- CaPdPt2B (P4/mmm): DFT-r2SCAN Im ε_inter at ħω = 0.5 eV 40, Im ε_inter at ħω = 0.75 eV 31, Im ε_inter at ħω = 1 eV 22, Im ε_inter at ħω = 1.25 eV 17, Im ε_inter at ħω = 1.5 eV 14, Im ε_inter at ħω = 2 eV 22
- AuPtLa2Ge4 (Amm2, No. 38): DFT-r2SCAN Im ε_inter at ħω = 3 eV 14, Im ε_inter at ħω = 5 eV 8.2